1. AbC AcB-stacked antiparallel bilayer SnSe2, biaxial strain of +2%, stacking sequence read from the bottom up, capital letters denote anions: DFT (LDA) (remark: not checked against measurements) d_int (distance between the layers' facing atomic planes) 2.611 Å, electrostatic potential difference (vacuum above minus vacuum below) 49.7 mV, interlayer shear mode (SM) frequency for rigid layers 23.2 cm^-1, rigid-layer compressional mode frequency 33.3 cm^-1, avg. ESP at upper-layer atoms minus avg. ESP at lower-layer atoms 55.9 mV
2. Bernal-stacked bilayer BN in the parallel Ab Bc configuration, biaxial strain of -4%, stacking sequence read from the bottom up, capital letters denote anions: rev-vdW-DF2 (remark: not checked against measurements; sensitive to the choice of valence shells) d_int (distance between the layers' facing atomic planes) 3.274 Å
3. parallel-aligned PtSe2 homobilayer with AbC/AbC registry, stacking notation starts at the bottom, capitals mark anions: DFT (LDA) (remark: not checked against measurements; rough, as the gap is nearly or fully closed) d_int (distance between the layers' facing atomic planes) 2.332 Å, interlayer shear mode (SM) frequency for rigid layers 33.4 cm^-1, rigid-layer compressional mode frequency 35.5 cm^-1
4. an antiparallel bilayer of SnS2 in AbC AcB stacking, under a vertical pressure of 4 GPa, sites lettered from the bottom, anions in capitals: rev-vdW-DF2 (remark: not checked against measurements; sensitive to the choice of valence shells) d_int (distance between the layers' facing atomic planes) 2.502 Å
5. double-layer α-In2Se3 with an AbBcA lower layer (4-fold side down) and a BaCcB upper layer (4-fold side up), out-of-plane pressure of 1 GPa, stacking labeled bottom to top, anions in uppercase: r2SCAN+rVV10 (remark: not checked against measurements; a layer's own planes slip at some shifts, so it may keep its form only by symmetry) d_int (distance between the layers' facing atomic planes) 2.898 Å, electrostatic potential difference (vacuum above minus vacuum below) 26.6 mV, interlayer shear mode (SM) frequency for rigid layers 15.2 cm^-1, rigid-layer compressional mode frequency 26.7 cm^-1, avg. ESP at upper-layer atoms minus avg. ESP at lower-layer atoms 26.0 mV, areal density of electrons transferred from the bottom to the top layer -1.03 ×10¹² cm⁻²
6. parallel bilayer of ZrS2 on H-MoTe2 in AbA BcA stacking, stacking sequence read from the bottom up, capital letters denote anions, lattice-matched by strain: optB86b-vdW (remark: not checked against measurements; rough, as the gap is nearly or fully closed; sensitive to the choice of valence shells) d_int (distance between the layers' facing atomic planes) 3.118 Å
7. MoSe2 (bottom)/WSSe (top) bilayer with stacking sequence AbA BcB and Se-W-S planes in ascending order, stacking sequence read from the bottom up, capital letters denote anions, lattice-matched by strain: r2SCAN+rVV10 (remark: not checked against measurements) d_int (distance between the layers' facing atomic planes) 3.305 Å, electrostatic potential difference (vacuum above minus vacuum below) -713.1 mV, interlayer shear mode (SM) frequency for rigid layers 15.0 cm^-1, rigid-layer compressional mode frequency 27.0 cm^-1, areal density of electrons transferred from the bottom to the top layer 0.21 ×10¹² cm⁻²
8. polar AbA BcB configuration of parallel bilayer MoS2, out-of-plane pressure of 8 GPa, stacking labeled bottom to top, anions in uppercase: optB86b-vdW (remark: not checked against measurements; sensitive to the choice of valence shells) d_int (distance between the layers' facing atomic planes) 2.536 Å
9. two-layer InSe in parallel orientation (lower layer AbbA, upper layer BccB), biaxial strain of -4%, stacking sequence read from the bottom up, capital letters denote anions: rev-vdW-DF2 (remark: not checked against measurements; sensitive to the choice of valence shells) d_int (distance between the layers' facing atomic planes) 3.080 Å
10. a parallel bilayer of MoSe2 in AbA BcB stacking, at +2% biaxial strain, sites lettered from the bottom, anions in capitals: r2SCAN+rVV10 (remark: not checked against measurements) d_int (distance between the layers' facing atomic planes) 3.217 Å, electrostatic potential difference (vacuum above minus vacuum below) -54.8 mV, interlayer shear mode (SM) frequency for rigid layers 16.9 cm^-1, rigid-layer compressional mode frequency 28.9 cm^-1, ΔEVB at K (two highest valence bands) 59 meV, avg. ESP at upper-layer atoms minus avg. ESP at lower-layer atoms -53.3 mV
11. an antiparallel bilayer of ZrSe2 in AbC AcB stacking, under a vertical pressure of 8 GPa, sites lettered from the bottom, anions in capitals: r2SCAN+rVV10 (remark: not checked against measurements) d_int (distance between the layers' facing atomic planes) 2.590 Å, electrostatic potential difference (vacuum above minus vacuum below) 58.3 mV, interlayer shear mode (SM) frequency for rigid layers 28.4 cm^-1, rigid-layer compressional mode frequency 65.5 cm^-1, avg. ESP at upper-layer atoms minus avg. ESP at lower-layer atoms 41.3 mV, areal density of electrons transferred from the bottom to the top layer -1.44 ×10¹² cm⁻²
12. antiparallel-stacked heterobilayer of HfS2 atop GaS with the stacking sequence AbbA BaC, stacking sequence read from the bottom up, capital letters denote anions, lattice-matched by strain: DFT (LDA) (remark: not checked against measurements) d_int (distance between the layers' facing atomic planes) 3.005 Å, electrostatic potential difference (vacuum above minus vacuum below) -27.1 mV, interlayer shear mode (SM) frequency for rigid layers 12.2 cm^-1, rigid-layer compressional mode frequency 31.3 cm^-1
13. a bilayer of WSSe (S-W-Se from the bottom) in AbA BcB stacking, sites lettered from the bottom, anions in capitals: rev-vdW-DF2 (remark: not checked against measurements; sensitive to the choice of valence shells) d_int (distance between the layers' facing atomic planes) 3.090 Å
14. polar AbA BcB configuration of parallel bilayer WSe2, stacking notation starts at the bottom, capitals mark anions: r2SCAN+rVV10 d_int (distance between the layers' facing atomic planes) 3.280 Å, electrostatic potential difference (vacuum above minus vacuum below) -47.7 mV, interlayer shear mode (SM) frequency for rigid layers 13.9 cm^-1, rigid-layer compressional mode frequency 24.7 cm^-1, ΔEVB at K (two highest valence bands) 54 meV
15. polar AbA BcB configuration of parallel bilayer WS2, out-of-plane pressure of 8 GPa, stacking labeled bottom to top, anions in uppercase: rev-vdW-DF2 (remark: not checked against measurements; sensitive to the choice of valence shells) d_int (distance between the layers' facing atomic planes) 2.559 Å
16. antiparallel-stacked heterobilayer of ZrS2 atop GaSe with the stacking sequence AbbA BaC, stacking sequence read from the bottom up, capital letters denote anions, lattice-matched by strain: r2SCAN+rVV10 (remark: not checked against measurements) d_int (distance between the layers' facing atomic planes) 3.221 Å, electrostatic potential difference (vacuum above minus vacuum below) -50.7 mV, interlayer shear mode (SM) frequency for rigid layers 13.2 cm^-1, rigid-layer compressional mode frequency 31.2 cm^-1, areal density of electrons transferred from the bottom to the top layer 1.60 ×10¹² cm⁻²
17. AbC AcB-stacked antiparallel bilayer HfSe2, biaxial strain of +2%, stacking sequence read from the bottom up, capital letters denote anions: DFT (LDA) (remark: not checked against measurements) d_int (distance between the layers' facing atomic planes) 2.986 Å, electrostatic potential difference (vacuum above minus vacuum below) 88.6 mV, interlayer shear mode (SM) frequency for rigid layers 11.7 cm^-1, rigid-layer compressional mode frequency 28.3 cm^-1, avg. ESP at upper-layer atoms minus avg. ESP at lower-layer atoms 72.9 mV
18. parallel bilayer of H-WTe2 on H-MoTe2 in AbA BcB stacking, stacking sequence read from the bottom up, capital letters denote anions, lattice-matched by strain: DFT (LDA) (remark: not checked against measurements) d_int (distance between the layers' facing atomic planes) 3.353 Å, electrostatic potential difference (vacuum above minus vacuum below) -21.7 mV, interlayer shear mode (SM) frequency for rigid layers 16.6 cm^-1, rigid-layer compressional mode frequency 23.8 cm^-1
19. an antiparallel bilayer of SnS2 on ZrS2 in AbC AcB stacking, sites lettered from the bottom, anions in capitals, strained to a common lattice: optB86b-vdW (remark: not checked against measurements; sensitive to the choice of valence shells) d_int (distance between the layers' facing atomic planes) 2.943 Å
20. a bilayer of WSSe (Se-W-S from the bottom) on MoSSe (Se-Mo-S from the bottom) in AbA BaB stacking, sites lettered from the bottom, anions in capitals, strained to a common lattice: rev-vdW-DF2 (remark: not checked against measurements; sensitive to the choice of valence shells) d_int (distance between the layers' facing atomic planes) 3.100 Å
21. parallel-stacked ZrSe2 (top)/GaSe (bottom) bilayer in the AbbA BcA configuration, stacking sequence read from the bottom up, capital letters denote anions, lattice-matched by strain: rev-vdW-DF2 (remark: not checked against measurements; sensitive to the choice of valence shells) d_int (distance between the layers' facing atomic planes) 3.091 Å
22. antiparallel-stacked heterobilayer of SnSe2 atop GaSe with the stacking sequence AbbA BaC, stacking sequence read from the bottom up, capital letters denote anions, lattice-matched by strain: rev-vdW-DF2 (remark: not checked against measurements; sensitive to the choice of valence shells) d_int (distance between the layers' facing atomic planes) 3.149 Å
23. a parallel bilayer of SnS2 on HfS2 in AbC AbC stacking, sites lettered from the bottom, anions in capitals, strained to a common lattice: rev-vdW-DF2 (remark: not checked against measurements; sensitive to the choice of valence shells) d_int (distance between the layers' facing atomic planes) 2.946 Å
24. AbC AcB-stacked antiparallel bilayer HfS2, biaxial strain of +4%, stacking sequence read from the bottom up, capital letters denote anions: DFT (LDA) (remark: not checked against measurements) d_int (distance between the layers' facing atomic planes) 2.906 Å, electrostatic potential difference (vacuum above minus vacuum below) 8.3 mV, interlayer shear mode (SM) frequency for rigid layers 13.2 cm^-1, rigid-layer compressional mode frequency 31.8 cm^-1, avg. ESP at upper-layer atoms minus avg. ESP at lower-layer atoms 1.6 mV
25. PtSe2 (top)/ZrS2 (bottom) bilayer with antiparallel alignment and AbC AcB stacking, stacking sequence read from the bottom up, capital letters denote anions, lattice-matched by strain: r2SCAN+rVV10 (remark: not checked against measurements) d_int (distance between the layers' facing atomic planes) 3.071 Å, electrostatic potential difference (vacuum above minus vacuum below) 14.3 mV, interlayer shear mode (SM) frequency for rigid layers 16.7 cm^-1, rigid-layer compressional mode frequency 33.4 cm^-1, areal density of electrons transferred from the bottom to the top layer -0.90 ×10¹² cm⁻²
26. a parallel bilayer of WSi2N4 in AbBcBbA BcCaCcB stacking, sites lettered from the bottom, anions in capitals: DFT (LDA) (remark: not checked against measurements) d_int (distance between the layers' facing atomic planes) 3.004 Å, electrostatic potential difference (vacuum above minus vacuum below) 138.7 mV, interlayer shear mode (SM) frequency for rigid layers 14.1 cm^-1, rigid-layer compressional mode frequency 23.2 cm^-1, avg. ESP at upper-layer atoms minus avg. ESP at lower-layer atoms 135.1 mV
27. antiparallel bilayer of boron phosphide on WS2 in AbA Ba stacking, stacking sequence read from the bottom up, capital letters denote anions, lattice-matched by strain: r2SCAN+rVV10 (remark: not checked against measurements) d_int (distance between the layers' facing atomic planes) 3.558 Å, electrostatic potential difference (vacuum above minus vacuum below) 68.3 mV, interlayer shear mode (SM) frequency for rigid layers 10.9 cm^-1, rigid-layer compressional mode frequency 50.7 cm^-1, areal density of electrons transferred from the bottom to the top layer -3.85 ×10¹² cm⁻²
28. antiparallel-stacked heterobilayer of CdBr2 atop InSe with the stacking sequence AbbA BaC, stacking sequence read from the bottom up, capital letters denote anions, lattice-matched by strain: rev-vdW-DF2 (remark: not checked against measurements; sensitive to the choice of valence shells) d_int (distance between the layers' facing atomic planes) 3.134 Å
29. AbC AcB-stacked antiparallel bilayer PtS2, biaxial strain of +4%, stacking sequence read from the bottom up, capital letters denote anions: DFT (LDA) (remark: not checked against measurements) d_int (distance between the layers' facing atomic planes) 2.547 Å, electrostatic potential difference (vacuum above minus vacuum below) 124.2 mV, interlayer shear mode (SM) frequency for rigid layers 22.0 cm^-1, rigid-layer compressional mode frequency 37.1 cm^-1, avg. ESP at upper-layer atoms minus avg. ESP at lower-layer atoms 114.4 mV
30. an antiparallel bilayer of SnS2 on GaSe in AbbA BaC stacking, sites lettered from the bottom, anions in capitals, strained to a common lattice: optB86b-vdW (remark: not checked against measurements; sensitive to the choice of valence shells) d_int (distance between the layers' facing atomic planes) 3.095 Å
31. AbC AbC-stacked parallel HfS2-on-ZrS2 heterobilayer, stacking sequence read from the bottom up, capital letters denote anions, lattice-matched by strain: DFT (LDA) (remark: not checked against measurements) d_int (distance between the layers' facing atomic planes) 2.771 Å, electrostatic potential difference (vacuum above minus vacuum below) 44.6 mV, interlayer shear mode (SM) frequency for rigid layers 20.8 cm^-1, rigid-layer compressional mode frequency 41.2 cm^-1
32. AbC AbC-stacked parallel PtS2-on-HfS2 heterobilayer, stacking sequence read from the bottom up, capital letters denote anions, lattice-matched by strain: rev-vdW-DF2 (remark: not checked against measurements; sensitive to the choice of valence shells) d_int (distance between the layers' facing atomic planes) 2.824 Å